{"formula": "K2TaBiO6", "sg": "Fm-3m", "xc": "DFT (PBE)", "formation energy [eV/atom]": -1.9}
{"formula": "Ga₂TeSe", "sg": "P3m1", "case": "2D slab, 1L", "xc": "DFT-LDA", "remark": "doubtful: it includes the strain energy of another functional's geometry", "formation energy [eV/atom]": -0.4}
{"formula": "Zn₃SeTe₂", "sg": "P3m1", "xc": "PBEsol+D3", "formation energy [eV/atom]": -0.3}
{"formula": "Bi₂Sb₂SeTe₅", "sg": "C2/m", "case": "2D slab, 1L", "xc": "PET-MAD-S 1.6+D3(BJ) (machine-learned potential)", "formation energy [eV/atom]": -0.2}
{"formula": "intermetallic MnCoNi", "sg": "P3m1", "xc": "MACE-MPA-0 (machine-learned potential)", "formation energy [eV/atom]": 0.0}
{"formula": "Li₄H₃ZnN₃", "sg": "Imm2", "xc": "SevenNet-0+D3(BJ) (machine-learned potential)", "formation energy [eV/atom]": -0.6}
{"formula": "CuPt-ordered GaInSb₂", "xc": "PW91", "remark": "doubtful: it includes the strain energy of another functional's geometry", "formation energy [eV/atom]": -0.1}
{"formula": "SnGeO₄", "sg": "Pmmm", "xc": "BLYP", "formation energy [eV/atom]": -1.4}
{"formula": "akimotoite (MgSiO3)", "sg": "R-3", "xc": "rSCAN", "remark": "doubtful: it includes the strain energy of another functional's geometry", "formation energy [eV/atom]": -2.9, "lab value": "formation enthalpy = -1509 kJ/mol (akimotoite, 298 K)"}
{"formula": "ZrMo₂N₃ (zirconium molybdenum nitride)", "sg": "Cmc2₁", "xc": "DFT-LDA", "remark": "doubtful: it includes the strain energy of another functional's geometry", "formation energy [eV/atom]": -1.2}
{"formula": "D023-Ga₃Zr", "xc": "PET-OMat-S (machine-learned potential)", "formation energy [eV/atom]": -0.5}
{"formula": "InAlO₃ (indium aluminum oxide)", "sg": "R3c", "xc": "revPBE", "formation energy [eV/atom]": -2.0}
{"formula": "intermetallic Th₃Rh₃Al₂Ga", "sg": "Amm2", "xc": "r2SCAN+rVV10", "remark": "doubtful: it includes the strain energy of another functional's geometry", "formation energy [eV/atom]": -0.9}
{"formula": "MgCdZn2O4", "sg": "P3m1", "xc": "SevenNet-l3i5 (machine-learned potential)", "formation energy [eV/atom]": -1.6}
{"formula": "GeSb2Se2Te2", "sg": "R-3m", "xc": "DFT (r2SCAN)", "formation energy [eV/atom]": 0.0}
{"formula": "Li4Al3GaO8", "sg": "P1", "xc": "DFT (r2SCAN)", "formation energy [eV/atom]": -2.8}
{"formula": "Ga₂In₂AlP₃As₂", "sg": "Cm", "xc": "DFT (r2SCAN)", "remark": "doubtful: it includes the strain energy of another functional's geometry", "formation energy [eV/atom]": -0.5}
{"formula": "Rh3AgCu4", "sg": "P3m1", "xc": "PET-OMat-S (machine-learned potential)", "formation energy [eV/atom]": 0.1}
{"formula": "TiSiO₄", "sg": "Cmmm", "xc": "LAK", "remark": "doubtful: it includes the strain energy of another functional's geometry", "formation energy [eV/atom]": -3.0}
{"formula": "TaNbC2", "sg": "P4/mmm", "xc": "PET-OMAD-S (machine-learned potential)", "formation energy [eV/atom]": -0.7}
{"formula": "HfTeO₅", "sg": "Pnma", "xc": "DFT (r2SCAN)", "remark": "doubtful: it includes the strain energy of another functional's geometry", "formation energy [eV/atom]": -2.1}
{"formula": "Al₆As₅P", "sg": "P31m", "xc": "RPBE", "formation energy [eV/atom]": -0.5}
{"formula": "intermetallic Tc₃Ni", "sg": "Pm-3m", "xc": "MACE-MPA-0 (machine-learned potential)", "formation energy [eV/atom]": 0.0}
{"formula": "As₂SSeCl₂", "sg": "P2₁/m", "xc": "PBE+D3(BJ)", "formation energy [eV/atom]": -0.4}